formula	symmetry	method	result
Sc2NBr2	P-3m1	r2SCAN+rVV10, for the best-conducting or the mean polarisation	photon energy at which transitions between bands give an ε2 of 1 for the best-conducting or the mean polarisation 0.92 eV; energy of the lowest plasmon for the best-conducting or the mean polarisation 1.72 eV
Ca2HgN	R-3m, no. 166	r2SCAN+rVV10, for the best-conducting or the mean polarisation	photon energy at which transitions between bands give an ε2 of 1 for the best-conducting or the mean polarisation 0.45 eV; energy of the lowest plasmon for the best-conducting or the mean polarisation 1.84 eV
LiSn2As2	R-3m, no. 166	r2SCAN, for the best-conducting or the mean polarisation	photon energy at which transitions between bands give an ε2 of 1 for the best-conducting or the mean polarisation 0.75 eV; energy of the lowest plasmon for the best-conducting or the mean polarisation 0.69 eV
C11b MoSi2	-	r2SCAN+rVV10, for the best-conducting or the mean polarisation	photon energy at which transitions between bands give an ε2 of 1 for the best-conducting or the mean polarisation 0.79 eV
Hg4H2ClF2	P-1, no. 2	r2SCAN+rVV10, for the best-conducting or the mean polarisation	photon energy at which transitions between bands give an ε2 of 1 for the best-conducting or the mean polarisation 0.33 eV; energy of the lowest plasmon for the best-conducting or the mean polarisation 4.86 eV
Sc2PbC	P63/mmc	r2SCAN+rVV10, for the best-conducting or the mean polarisation	photon energy at which transitions between bands give an ε2 of 1 for the best-conducting or the mean polarisation 0.34 eV; energy of the lowest plasmon for the best-conducting or the mean polarisation 13.73 eV
Li2HgBi	Fm-3m, no. 225	r2SCAN+rVV10, for the best-conducting or the mean polarisation	photon energy at which transitions between bands give an ε2 of 1 for the best-conducting or the mean polarisation 0.43 eV
RbScBrCl2	Cmcm	r2SCAN+rVV10, for the best-conducting or the mean polarisation	photon energy at which transitions between bands give an ε2 of 1 for the best-conducting or the mean polarisation 0.39 eV; energy of the lowest plasmon for the best-conducting or the mean polarisation 1.95 eV
alpha-NbPd3	-	r2SCAN, for the best-conducting or the mean polarisation	photon energy at which transitions between bands give an ε2 of 1 for the best-conducting or the mean polarisation 0.30 eV
KMo3S3	P63/m, no. 176	r2SCAN, for the best-conducting or the mean polarisation	photon energy at which transitions between bands give an ε2 of 1 for the best-conducting or the mean polarisation 2.08 eV; energy of the lowest plasmon for the best-conducting or the mean polarisation 0.84 eV
SrPtSb	P-6m2, no. 187	r2SCAN, for the best-conducting or the mean polarisation	photon energy at which transitions between bands give an ε2 of 1 for the best-conducting or the mean polarisation 0.87 eV; energy of the lowest plasmon for the best-conducting or the mean polarisation 3.32 eV